DFT results

* Hf4 Ta5 W10 [R3m, rhombohedral]: r²SCAN calculated electronic band gap 0.00 eV
* Pt3CuSnGe3 [Pm]: r2SCAN+rVV10 calculated electronic band gap 0.00 eV
* C24H20O2N8S16 [P-1, triclinic]: HSE06+D3 calculated electronic band gap 0.69 eV
* F8 I1 Y1 [P-1, triclinic]: r2SCAN+rVV10 calculated electronic band gap 4.92 eV
* Ge1 Mn1 O4 [I41md, tetragonal]: HSE06 calculated electronic band gap 2.45 eV
* Al1 Si1 [P2/m, monoclinic]: r²SCAN calculated electronic band gap 0.00 eV
* As1 Se2 [P21, monoclinic]: G0W0 with spin-orbit coupling calculated electronic band gap 1.54 eV
* LiAg2F6 [C2/c]: HSE06 calculated electronic band gap 1.04 eV
* In1 Li1 N4 Si2 [Pc, monoclinic]: HSE06 calculated electronic band gap 4.06 eV
* C2 Ca1 O6 Sr1 [R-3, rhombohedral]: HSE06 calculated electronic band gap 6.95 eV
* Ti4V4N7 [I4/mmm]: r²SCAN calculated electronic band gap 0.00 eV
* In1 O4 V1 [Pnc2, orthorhombic]: r²SCAN calculated electronic band gap 2.57 eV
* Bi1 Li1 S2 [P-3m1, trigonal]: HSE06 calculated electronic band gap 2.08 eV
* Li4NbO5 [P-1]: HSE06 calculated electronic band gap 2.39 eV
* Nb4 O15 Tc2 [P-1, triclinic]: r²SCAN calculated electronic band gap 0.46 eV
* LaIrGe [P4/nmm]: r2SCAN+rVV10 calculated electronic band gap 0.00 eV; vs measured: LaIrGe (tI12 (LaPtSi), I41md): band gap 0 eV (a metal, no gap)
* MnCrF7 [C2]: r2SCAN+U+rVV10 calculated electronic band gap 1.96 eV
* Mg4BeSi5F30 [P1]: HSE06 calculated electronic band gap 10.29 eV
* Al1 Cu1 N2 [I-42d, tetragonal]: HSE06 calculated electronic band gap 0.38 eV
* InGaSnO5 [P2/m]: HSE06 calculated electronic band gap 3.26 eV
* Ba1 S4 W1 [I41/a, tetragonal]: DD-r2SCANH with spin-orbit coupling calculated electronic band gap 2.77 eV
* Ga8Si [P42/n]: r²SCAN calculated electronic band gap 0.00 eV
* half-Heusler HfPtGe: HSE06 calculated electronic band gap 1.51 eV
* Pb2NiSi2O7Br [P4bm]: HSE06 calculated electronic band gap 1.74 eV